When the reaction O-Zr(NMe2)3* → O-Zr(NMe2)(NMeCH2)* + HNMe2 (hydrogen transfer between ligands; following O-H* + Zr(NMe2)4 → O-Zr(NMe2)3* + HNMe2; the grafted Zr is bonded to one O and one OH of the surface) on α-cristobalite SiO2(101) with 4.9 single silanols per nm² (1.63 nm² cell) is calculated with transition-state theory on ωB97M-V//r2SCAN+rVV10 (remark: not checked against measurements; a lower path may exist), the decadic logarithm of the kinetic constant for passing over the barrier, k in s⁻¹, at 100 °C is -6.3, the decadic logarithm of the kinetic constant for passing over the barrier, k in s⁻¹, at 200 °C is -2.4, the decadic logarithm of the kinetic constant for passing over the barrier, k in s⁻¹, at 300 °C is 0.2 and the decadic logarithm of the kinetic constant for passing over the barrier, k in s⁻¹, at 400 °C is 2.0.
We ran transition-state theory on rev-vdW-DF2//r2SCAN+rVV10 on the etch step (*Si)3SiH + H2O(g) + H2O(g) → (*Si)2SiH(OH) + *SiH + H2O(g) (H2O breaking the Si-Si back bond, with a second H2O as the proton's relay) on Si(111), with one H on each top Si atom (1.15 nm² cell) (remark: r2SCAN+rVV10 missed its lab check on barriers) and found that its log10 of the rate coefficient in s⁻¹ for crossing the activation barrier from the adsorbed state, 25 °C is -24.5, its log10 of the rate coefficient in s⁻¹ for crossing the activation barrier from the adsorbed state, 250 °C is -10.0 and its log10 of the rate coefficient in s⁻¹ for crossing the activation barrier from the adsorbed state, 600 °C is -2.3.
We ran transition-state theory on r2SCAN+rVV10 on the reaction CH3* + H* → CH4(g) (recombinative desorption) at the two atoms of one dimer (Ge-CH3 and Ge-H) on otherwise bare Si(001)-(2×1) (in-plane supercell area 2.36 nm²) (remark: this method missed its lab check on barriers; a higher saddle may lie on the way; other bonds change too; the surface rearranged as it relaxed) and found that its decadic logarithm of the kinetic constant for passing over the barrier, k in s⁻¹, at 400 °C is -2.7, its decadic logarithm of the kinetic constant for passing over the barrier, k in s⁻¹, at 600 °C is 1.1, its decadic logarithm of the kinetic constant for passing over the barrier, k in s⁻¹, at 800 °C is 3.5 and its decadic logarithm of the kinetic constant for passing over the barrier, k in s⁻¹, at 1000 °C is 5.1.
We ran transition-state theory on r2SCAN+rVV10 on the reaction N-MoF5* + NH3 → N-MoF4(NH2)* + HF (co-reactant's ligand exchange; following N-H* + MoF6 → N-MoF5* + HF; the grafted Mo is bonded to one N of the surface; one surface proton has also moved) on β-Si3N4(0001) with 6.0 NH2 and 6.0 NH per nm² (1.50 nm² cell) (remark: this method missed its lab check on barriers; the products lie above the transition state; the saddle may be that of another motion) and found that its lg(k/s⁻¹), adsorbed state → TS, at 300 °C is 4.5 and its lg(k/s⁻¹), adsorbed state → TS, at 400 °C is 5.4.